Simulation summary

In3AlO6 [P-6m2] by r²SCAN → formation energy -2.1 eV per atom
monoclinic BTO(001) [#11], film 12.6 angstroms in thickness by r2SCAN+rVV10+SOC (remark: doubtful: it includes the strain energy of another functional's geometry) → surface energy 0.5 J/m²
hexagonal cobalt nickel indium antimonide CoNi2InSb [#187], neutral vacancy on the Sb sublattice, 30-site supercell by HSE → spin polarisation near the Fermi level -7.29 %, net spin moment of the cell 12.35 μB, largest spin moment on one atom 2.192 μB
tetragonal Nb-V-Mo compound NbV2Mo(110) [#123], film 8.7 angstroms in thickness by HSE12 → density of states within about 0.2 eV of the Fermi level 0.696 states/eV per atom
tetragonal tantalum tungsten molybdenum silicide TaWMoSi6 [#107], neutral Ta on the W site, 36-site supercell by GGA-PBEsol → density of states within about 0.4 eV of the Fermi level 0.220 states/eV per atom
tetragonal Zr-Au-Ag compound Zr2AuAg(110) [#123], film 8.6 angstroms in thickness by r2SCAN+SOC → density of states within about 0.2 eV of the Fermi level 1.144 states/eV per atom
monoclinic Fe-Co-Pt compound FeCoPt2(010) [#8], film 8.0 angstroms in thickness by r²SCAN → density of states within about 0.2 eV of the Fermi level 0.728 states/eV per atom, spin polarisation near the Fermi level -66.49 %, largest spin moment on one atom 3.289 μB
cubic Zr-Au-Zn compound ZrAuZn2(110) [#225], film 4.5 angstroms in thickness by optB88-vdW → calculated band gap 0.0 eV
orthorhombic molybdenum borocarbide [#63] by r²SCAN → lattice constant a 3.096 Å, lattice constant b 17.41 Å, lattice constant c 3.066 Å, density 8.629 g/cm³, mean distance to the nearest neighbour 2.037 Å, shortest distance between two atoms 1.824 Å; vs experiment: density = 8.74 g/cm³ (from unit cell)
rhombohedral tantalum niobium carbide Ta5Nb2C7 [#166] by r2SCAN+SOC → formation energy -0.7 eV per atom
Mg3InAlO6 [R3m], neutral Mg interstitial, 33-atom cell, from the pure elements by TPSS (remark: doubtful: it includes the strain energy of another functional's geometry) → formation energy 2.1 eV
rhombohedral magnesium titanium aluminum sulfide Mg2Ti3AlS8 [#166], neutral vacancy on the Ti sublattice, 28-site supercell by HSE → density of states within about 0.4 eV of the Fermi level 0.025 states/eV per atom, spin polarisation near the Fermi level 16.03 %, net spin moment of the cell 2 μB, largest spin moment on one atom 0.829 μB